First-principles data

1. ZnGa2SiN4 (I-42m), temperature: 300: Boltzmann equation in PET-MAD, on a structure that the potential relaxed and DFT didn't average phonon thermal conductivity at 300 K from Boltzmann transport with an ML potential 74.23 W m-1 K-1, κ_ph at 300 K along the most thermally conductive direction, from the BTE using a machine learning potential (MLP) 76.39 W m-1 K-1, κ_L along the lowest-κ direction at 300 K (MLIP, BTE) 69.89 W m-1 K-1, max/min LTC anisotropy at 300 K (MLIP-BTE) 1.09, Tr(κ_L)/3 of the isotope-pure crystal at 300 K from the phonon Boltzmann equation with an ML interatomic potential 80.65 W m-1 K-1, MLIP-predicted mean relative line width of the phonon modes at 300 K from the Peierls-Boltzmann equation 0.48 %
2. RbBa4Zr4N8F (P4/nmm): DFT (r2SCAN) volume per atom 18.9 Å^3/atom
3. PtAlSi(331) surface (F-43m): DFT (r2SCAN) surface energy σ 1.48 J m⁻²
4. TiNb3O6 (R-3), temperature: 300, grain: 50: Boltzmann equation in PET-MAD, on a structure that the potential relaxed and DFT didn't average phonon thermal conductivity at 300 K from Boltzmann transport with an ML potential 7.72 W m-1 K-1, κ_ph at 300 K along the most thermally conductive direction, from the BTE using a machine learning potential (MLP) 8.84 W m-1 K-1, κ_L along the lowest-κ direction at 300 K (MLIP, BTE) 7.16 W m-1 K-1, max/min LTC anisotropy at 300 K (MLIP-BTE) 1.23, Tr(κ_L)/3 of the isotope-pure crystal at 300 K from the phonon Boltzmann equation with an ML interatomic potential 7.73 W m-1 K-1, MLIP-predicted mean relative line width of the phonon modes at 300 K from the Peierls-Boltzmann equation 1.71 %
5. GaGeP (P3m1): hybrid DFT (HSE06) calculated bandgap 1.46 eV
6. MgGa2SiN4(112) surface (I-42m): DFT (r2SCAN) (remark: may be polar) surface energy σ 2.77 J m⁻²
7. Zn3HfTaN5 (P2_1): DFT (r2SCAN) volume per atom 12.9 Å^3/atom
8. Ti4N5 (I4/m): DFT (r2SCAN) bulk modulus B_0 237 GPa
9. InTe-I: r2SCAN+rVV10 elastic shear modulus 15 GPa, elastic modulus (E) 38 GPa
10. Ba4In2Se5 (R-3m): DFT (r2SCAN) ρ 5.13 g/cc, formation energy with respect to competing phases 35 meV/atom, cohesive energy 4.15 eV atom⁻¹
11. Hf2Ta2C2AsP (R3m): DFT (r2SCAN) bulk modulus B_0 216 GPa
12. ScTa4C4 (I4/m): r2SCAN with the coupling to phonons linear specific heat coefficient at the r2SCAN level 4.24 mJ/(mol K²)
13. PbSnGeTe3 (Cm): r2SCAN+rVV10 phonon thermal conductivity κ_ph in the direction where it is highest, from the Boltzmann equation with r2SCAN at 300 K 1.10 W m-1 K-1
14. Ni2Mn2Cr2O9 (P-3c1): r2SCAN+U elastic shear modulus 116 GPa, elastic modulus (E) 297 GPa
15. ZrNb3O6 (R-3): DFT (r2SCAN) ρ 5.50 g/cc, formation energy with respect to competing phases -15 meV/atom, cohesive energy 7.06 eV atom⁻¹
16. RuZnSn (Fdd2), temperature: 300: Boltzmann equation in PET-MAD, on a structure that the potential relaxed and DFT didn't MLIP-predicted mean relative line width of the phonon modes at 300 K from the Peierls-Boltzmann equation 1.53 %, ratio of coherences' conductivity κ_C to total lattice thermal conductivity at 300 K (Boltzmann equation, machine-learned force field) 5.35 %, relative contribution of four-phonon processes to the scattering of heat-carrying modes at 300 K, from the Boltzmann transport equation with a machine-learned potential 5.7 %, mean free path above which phonons carry half of the heat at 300 K (Boltzmann transport, machine-learned potential) 20.2 nm